1. As3In6P2Sb in #1: r2SCAN+rVV10 calculated gap between filled and empty levels 0.000 eV
2. karrooite (MgTi2O5) in Cmcm, Ag substituting for Mg, 1 in 6: HSE06 calculated gap between filled and empty levels 2.164 eV, net spin moment of the cell 1 μB, largest spin moment on one atom 0.527 μB